Simulation summary

formula  system  theory  remark  result
gallium nitride  As<sub>Ga</sub> center, charge 0, atom: N with 4 Ga at 1.87 to 2.21 Å, 2.7 Å from the defect  r2SCAN ΔSCF  such values missed their lab check  N 1s core-level binding energy shift from the defect-free crystal -1.46 eV; initial-state contribution to the N 1s core-level shift relative to the perfect crystal -1.36 eV; core-hole screening component of the nitrogen 1s XPS chemical shift vs. the defect-free crystal -0.10 eV
hydroxyl-covered monoclinic ZrO<sub>2</sub>(-111) with a bridging OH density of 4.5 × 10¹⁴ cm⁻²  N atom (in C7H11HfN; bonded to 2 C and Hf, and to Zr of the surface) of the adsorbed product of the step O-H* + O-Hf(C5H5)(NMe2)2* → (O)2Hf(C5H5)(NMe2)* + HNMe2 (earlier: HfCp(NMe2)3 binds at O-H and loses NMe2 as HNMe2), adsorbate coverage of 0.75 per nm²  HSE06 ΔSCF on r2SCAN+rVV10 geometries  not checked against measurements; the product may have lower forms  N 1s binding energy shift vs. N bound to 2 C and Hf in HfCp(NMe2)3 vapor -0.06 eV
β-Si<sub>3</sub>N<sub>4</sub>(0001) slab terminated by 6.0 NH<sub>2</sub> and 6.0 NH per square nanometer of surface  N atom (in Cl4H2NSi2; bonded to 2 H and Si; donating an H bond to N) of the adsorbed product of the step N-Si(SiCl3)Cl2* + NH3 → N-Si(SiCl3)Cl(NH2)* + HCl (earlier: Si2Cl6 binds at N-H and loses Cl as HCl; SiCl3 = trichlorosilyl), adsorbate coverage of 0.67 per nm²  PBEsol ΔSCF on r2SCAN+rVV10 geometries  not checked against measurements; the product may have lower forms  N 1s core-level shift with respect to N bound to 3 H atoms in gaseous NH<sub>3</sub> -3.04 eV
α-cristobalite SiO<sub>2</sub>(101) slab with single (Q3) silanols at a coverage of 4.9 nm⁻²  N atom (in C6H19N3Sb; bonded to 2 C and Sb) of reacted Sb(NMe2)3 (turned into C6H19N3Sb (with H from the slab, on O)), adsorbate coverage of 0.61 per nm²  r2SCAN ΔSCF on r2SCAN+rVV10 geometries  not checked against measurements; other products may be lower; less sure, as electrons probably drifted into a level that the hole pulls down  core-level N 1s binding-energy shift (relative to N bonded to 2 C and Sb in gaseous Sb(NMe2)3) -0.02 eV; final-state (screening) part of the N 1s shift (relative to N bonded to 2 C and Sb in gaseous Sb(NMe2)3) -0.62 eV
hydroxylated monoclinic HfO2(-111), with 2.3 terminal OH and 2.3 bridging OH per nm²  N atom (in C6H17HfN2O; bonded to 2 C and Hf, and to Hf of the surface) of the adsorbed product of the step O-Hf(NEtMe)3* + H2O → O-Hf(NEtMe)2(OH)* + HNEtMe (earlier: Hf(NEtMe)4 binds at O-H and loses NEtMe as HNEtMe), coverage 0.76 per nm²  r2SCAN ΔSCF on r2SCAN+rVV10 geometries  not checked against measurements; the product may have lower forms  N 1s BE shift with respect to N attached to 2 C and one Hf in gas-phase tetrakis(ethylmethylamino)hafnium 0.27 eV; initial-state N 1s binding energy shift with respect to N bound to 2 C and Hf in gaseous TEMAH 1.20 eV; final-state contribution to the N 1s core-level shift relative to N bonded to 2 C and Hf in gas-phase Hf(NEtMe)4 -0.93 eV
bare AlN(10-10)  N atom (in C4H13N2Si; bonded to 2 C and Si, and to Al of the surface) of reacted SiH(NMe2)3 (split into C4H13N2Si (on Al and N) and C2H6N (on Al)), coverage 1.08 per nm²  PBEsol ΔSCF on r2SCAN+rVV10 geometries  not checked against measurements; other products may be lower  N 1s core-level shift (CLS) referenced to N with 2 C and one Si as bonded neighbors in the free tris(dimethylamino)silane (3DMAS) molecule 0.56 eV
(2×2)-O_hcp/Ru(0001) at θ_O = 0.25  N atom (in C6H18N3Si; bonded to 2 C and Si; one of 3 alike) of reacted SiH(NMe2)3 (split into C6H18N3Si (on O) and H (on Ru)), adsorbate coverage of 0.99 per nm²  r2SCAN ΔSCF on r2SCAN+rVV10 geometries  not checked against measurements; other products may be lower; the hole is probably overscreened in this small cell  E<sub>B</sub>(N 1s) + Φ(adsorbate-free surface) − E<sub>B</sub>(N 1s, N bonded to 2 C and Si in gas-phase SiH(NMe2)3) 0.35 eV; final-state (screening) part of the N 1s shift (relative to N bonded to 2 C and Si in gaseous SiH(NMe2)3, after adding the adsorbate-free surface's work function) -1.78 eV
pristine α-Al<sub>2</sub>O<sub>3</sub>(0001)  N atom (bonded to H, C and Si, and to Al of the surface; one of 2 alike) of intact adsorbed SiH2(NHtBu)2, adsorbate coverage of 0.73 per nm²  PBEsol ΔSCF on r2SCAN+rVV10 geometries  not checked against measurements; partly dissociated, with a bond stretched by over 18%; a bond of the surface opens  core-level N 1s binding-energy shift (relative to N bonded to H, C and Si in gaseous SiH2(NHtBu)2) -0.10 eV